Within PBEsol, the zinc zirconium titanium nitride Zn2ZrTiN4 (P2/m) is found to have an electron effective mass m* of 0.69 m₀. the barium strontium calcium oxide BaSr2CaO4 (P4/mmm) was studied in r2SCAN, where its electron effective mass m* equals 0.54 m₀. GePtS3Se (C2/m) was studied in r2SCAN, where its electron effective mass m* equals 0.38 m₀. Within HSE06, CuHg2GaTe2S2 (C2) is found to have an electron effective mass m* of 0.08 m₀. Within PBEsol+D3(BJ), Li2AgBiBr6 (R3) (remark: doubtful) is found to have an electron effective mass m* of 0.63 m₀. Within PBEsol+D3(BJ), As4O5 (P21/m) is found to have an electron effective mass m* of 0.61 m₀. Within TASK, the indium gallium aluminum nitride In2GaAl3N6 (P31m) is found to have an electron effective mass m* of 0.23 m₀. the sodium gold barium telluride NaAuBaTe2 (P2/c) was studied in optPBE-vdW, where its electron effective mass m* equals 0.39 m₀. Cu2HgGeS2Se2 (C2) was studied in TASK, where its electron effective mass m* equals 0.09 m₀. the sodium molybdenum fluoride Na2MoF5 (P4/mmm) was studied in TASK (remark: not the ground state; doubtful), where its electron effective mass m* equals 0.77 m₀. Within HSE06, BiScO2S (P4mm) is found to have an electron effective mass m* of 0.31 m₀. Within r2SCAN+D3(BJ), the sodium scandium gallium sulfide Na2ScGaS4 (I-4) is found to have an electron effective mass m* of 0.92 m₀. Within HSE06, CuHg2AlSe4 (I-42m) is found to have an electron effective mass m* of 0.09 m₀. Within PBEsol, the beryllium zinc sulfide BeZnS2 (I-42d) is found to have an electron effective mass m* of 0.39 m₀. Within HSE06, the indium gallium antimonide InGa5Sb6 (P3m1) is found to have an electron effective mass m* of 0.03 m₀. Within r2SCAN, CsTlCu2Br2Cl2 (C2) (remark: doubtful) is found to have an electron effective mass m* of 3.36 m₀. LiSbSe2 (R-3m) was studied in LDA, where its electron effective mass m* equals 0.16 m₀. Within SG4, Li2ZnBrCl3 (Cm) is found to have an electron effective mass m* of 0.43 m₀. Within HSE06+D3(BJ), the hafnium platinum sulfide HfPt3S8 (P-3m1) is found to have an electron effective mass m* of 0.55 m₀. BiSbTe2S (P2/m) was studied in r2SCAN+D3(BJ), where its electron effective mass m* equals 0.10 m₀. Na3IF2 (P-3m1) was studied in r2SCAN, where its electron effective mass m* equals 0.48 m₀. Within TASK, the indium gallium aluminum antimonide In4GaAl3Sb8 (I-4m2) is found to have an electron effective mass m* of 0.07 m₀. Within PBEsol, the magnesium hafnium oxide MgHf2O5 (Cmcm) is found to have an electron effective mass m* of 0.48 m₀. Within LDA, the cesium yttrium lutetium sulfide Cs2YLuS4 (P-3m1) is found to have an electron effective mass m* of 0.44 m₀. the sodium lithium magnesium telluride NaLiMgTe2 (P3m1) was studied in TASK, where its electron effective mass m* equals 0.26 m₀. the strontium calcium sulfide SrCaS2 (R-3m) was studied in r2SCAN+SOC, where its electron effective mass m* equals 0.42 m₀. the indium gallium aluminum nitride In3GaAl2N6 (P3m1) was studied in TASK, where its electron effective mass m* equals 0.18 m₀. Within vdW-DF-cx, Au2Al2S2TeSe (P1) is found to have an electron effective mass m* of 0.63 m₀. Within HSE06, the sodium lithium tin oxide Na2Li2SnO4 (C2/m) is found to have an electron effective mass m* of 0.41 m₀. the beryllium lead zinc telluride BePb2Zn2Te5 (R3m) was studied in HISS, where its electron effective mass m* equals 0.55 m₀. PdSiS4 (C2/m) was studied in r2SCAN+D3(BJ) (remark: doubtful), where its electron effective mass m* equals 0.41 m₀. the rubidium cadmium fluoride Rb2CdF4 (I4/mmm) was studied in WC, where its electron effective mass m* equals 0.52 m₀.